Q: What does r2SCAN+rVV10 give for Si(OH)2F2 [P21/c]?
A: The E$_f$ is -2.34 eV atom⁻¹.

Q: What does optB86b-vdW give for Sn(NH$_2$)I [Immm, No. 71]?
A: The E$_f$ is -0.33 eV atom⁻¹.